DFT results

monoclinic KNa3Ag2SbBi (space group Pm, No. 6) by DFT-HSE06 -> E_mix (ref. Na4Ag2SbBi and K4Ag2SbBi, both Amm2) 19.84 meV per atom